Calculated properties

We ran r²SCAN+rVV10 on graphite (C) (P6₃/mmc, No. 194) (+1.5% [1-100] uniaxial strain, lateral dimensions fixed) and found that its mean distance to the closest neighbouring atom is 1.425 Å, its shortest C nearest-neighbour distance is 1.425 Å and its largest C–ligand distance in the first coordination shell is 1.437 Å.

When Sr3Ru2O7 (I4/mmm) (+5.4% shear strain between [110] and [001]) is calculated with PBEsol, the magnetization M is 0.29 μB/atom.